Calculated properties

Crystal & Symmetry & Method & Magnetic moment [μB per atom] \\
\hline
YSnF7 & P21/c & DFT-r2SCAN & 0.0 \\
hafnium silicon telluride & Cmcm & DFT-PBE & 0.0 \\
sodium hydroxide & Cmc2_1 & r2SCAN+rVV10 & 0.0 \\
BiYCl6 & Fdd2 & r2SCAN+rVV10 & 0.0 \\
BeO & P42/mnm & r2SCAN+rVV10 & 0.0 \\
alpha-NaAlO2 & R-3m & DFT-r2SCAN & 0.0 \\
GaZnNb & I4_1/amd & DFT-PBE & 0.0 \\
shandite-type Tl2Ni3S2 & - & DFT-PBE & 0.0 \\